Relaxed structures from a DFT study of SiH3SiH2 adsorbed on Rh(111) precovered with 1.3 hfac per nm²

They can include metastable forms and reference structures, such as a clean host or a free molecule. Learned potentials proposed many of the starting structures, and made any amorphous part.

A slab (C10F12H7O4Rh100Si2), relaxed in rev-vdW-DF2 with the first 50 atoms held:
135
Lattice="13.4753 0 0 -6.7377 11.67 0 0 0 25" pbc="T T F"
Rh 0 1.556 6
Rh 2.695 1.556 6
Rh 5.39 1.556 6
Rh 8.085 1.556 6
Rh 10.78 1.556 6
Rh -1.347 3.89 6
Rh 1.348 3.89 6
Rh 4.043 3.89 6
Rh 6.738 3.89 6
Rh 9.433 3.89 6
Rh -2.695 6.224 6
Rh 0 6.224 6
Rh 2.695 6.224 6
Rh 5.39 6.224 6
Rh 8.085 6.224 6
Rh -4.043 8.558 6
Rh -1.347 8.558 6
Rh 1.348 8.558 6
Rh 4.043 8.558 6
Rh 6.738 8.558 6
Rh -5.39 10.892 6
Rh -2.695 10.892 6
Rh 0 10.892 6
Rh 2.695 10.892 6
Rh 5.39 10.892 6
Rh 1.348 0.778 8.2
Rh 4.043 0.778 8.2
Rh 6.738 0.778 8.2
Rh 9.433 0.778 8.2
Rh 12.128 0.778 8.2
Rh 0 3.112 8.2
Rh 2.695 3.112 8.2
Rh 5.39 3.112 8.2
Rh 8.085 3.112 8.2
Rh 10.78 3.112 8.2
Rh -1.347 5.446 8.2
Rh 1.348 5.446 8.2
Rh 4.043 5.446 8.2
Rh 6.738 5.446 8.2
Rh 9.433 5.446 8.2
Rh -2.695 7.78 8.2
Rh 0 7.78 8.2
Rh 2.695 7.78 8.2
Rh 5.39 7.78 8.2
Rh 8.085 7.78 8.2
Rh -4.043 10.114 8.2
Rh -1.347 10.114 8.2
Rh 1.348 10.114 8.2
Rh 4.043 10.114 8.2
Rh 6.738 10.114 8.2
Rh 5.389 0.009 10.345
Rh 1.348 2.33 10.344
Rh -0.006 4.67 10.348
Rh 2.699 4.675 10.345
Rh -2.697 9.334 10.343
Rh 4.02 2.321 10.397
Rh 6.746 2.332 10.371
Rh 9.441 2.333 10.4
Rh 12.135 2.31 10.392
Rh 5.401 4.671 10.353
Rh 8.089 4.671 10.371
Rh 10.762 4.655 10.37
Rh -1.351 6.998 10.351
Rh 1.347 7.018 10.356
Rh 4.057 7.018 10.36
Rh 6.765 7.001 10.421
Rh 9.432 6.995 10.363
Rh -0.02 9.321 10.387
Rh 5.399 9.343 10.384
Rh 8.081 9.314 10.393
Rh 2.695 9.352 10.378
Rh -4.047 11.664 10.352
Rh 1.345 11.664 10.363
Rh 4.058 11.659 10.409
Rh 6.734 11.657 10.368
Rh 5.358 1.577 12.522
Rh 10.825 1.573 12.529
Rh -1.331 3.92 12.518
Rh 4.034 3.92 12.52
Rh 6.694 3.904 12.518
Rh 1.359 3.953 12.507
Rh 0.024 6.23 12.514
Rh 2.704 6.236 12.522
Rh 5.372 6.221 12.528
Rh 1.33 8.54 12.526
Rh 4.02 8.537 12.529
Rh -4.023 8.628 12.528
Rh -5.354 10.904 12.546
Rh -2.674 10.942 12.506
Rh 0.008 1.645 12.56
Rh 2.672 1.594 12.597
Rh 8.077 1.626 12.628
Rh 9.451 3.902 12.59
Rh -2.648 6.214 12.554
Rh -1.37 8.568 12.601
Rh 6.754 8.565 12.563
Rh -0.065 10.873 12.553
Rh 2.738 10.871 12.642
Rh 8.11 6.219 12.752
Rh 5.43 10.9 12.825
O 1.276 1.322 14.242
H 8.155 1.847 14.239
O -2.786 8.309 14.245
H 2.938 10.938 14.251
Si 1.223 11.645 14.274
C -2.989 6.946 14.469
C -5.626 11.62 14.472
O 9.194 4.213 14.587
O 6.583 8.846 14.566
C 9.029 6.649 14.666
C 6.408 11.287 14.716
C 8.496 5.321 14.768
C 5.907 9.947 14.834
H 8.447 7.455 15.13
H 12.584 0.398 15.242
F 6.586 3.989 15.341
F -3.365 11.474 15.299
F -0.784 6.95 15.415
F 3.934 8.723 15.471
C -2.045 6.479 15.594
C -4.664 11.198 15.598
F -1.965 5.14 15.71
C 7.285 5.107 15.69
F 6.424 6.142 15.702
C 4.816 9.669 15.879
F -4.744 9.889 15.898
F 4.104 10.775 16.226
Si 0.836 11.529 16.59
F 1.78 0.221 16.73
H 6.194 0.388 16.788
F -2.482 6.965 16.787
F 7.72 4.915 16.958
F 5.403 9.21 17.006
H 0.927 10.096 16.987
H 8.577 0.692 17.311
